Calculated properties

[r²SCAN-D4//ωB97X-D3(BJ)] the gas-phase ion-pair formation e⁻ + C2F4 → CF2⁺ + CF2⁻ + e⁻, parent molecule: tetrafluoroethylene (remark: not checked against measurements): thermochemical onset at 0 K = 13.78 eV
[r²SCAN-D4//ωB97X-D3(BJ)] gas-phase dissociative ionization e⁻ + Si(NMe2)(OH) → Si(NMe2)⁺ + OH + 2 e⁻ (remark: not checked against measurements): thermochemical onset at 0 K = 11.55 eV